Ta2AsPO10 (space group C2) | r2SCAN meta-GGA | mixing enthalpy with respect to C2/c TaPO5 and C2/c TaAsO5: 4.187 meV per atom